We ran PBEsol ΔSCF on r2SCAN+rVV10 geometries on a surface Zn atom (bonded to 4 O; 1.3 Å below the adsorbate-free surface's top heavy atom; one of 2 alike) beside intact adsorbed CO2 on hydroxylated wurtzite ZnO(0001) surface with 5.6 OH per nm² in bridge sites (surface coverage 0.92 nm⁻²) (remark: the slab has an unscreened polarization field; the slab's own field lowers the top's lines by roughly 0.2 eV against the substrate's; a bond of the surface opens) and found that its E_B(Zn 2p3/2) − E_B(substrate Zn 2p3/2) is 0.38 eV.